DFT results

Formula & Case & Method & Result \\
\hline
RuF4(H2O)2²⁻ ion in water solution & singlet state, octahedral geometry & ωB97M-V/SMD//B3LYP-D4 with no outer waters & minimum Ru–F Wiberg bond order 0.29; WBI_max(Ru–F) 0.30; Wiberg bond order between Ru and coordinated water 0.25 \\
aqueous [RuF2(OH)4]²⁻ & octahedral, triplet & ωB97M-V/SMD//B3LYP-D4 with no outer waters & minimum Ru–F Wiberg bond order 0.35; WBI_max(Ru–F) 0.41; smallest Ru–O(hydroxide) Wiberg bond index (WBI) 0.53; highest WBI among the Ru–OH bonds 0.65 \\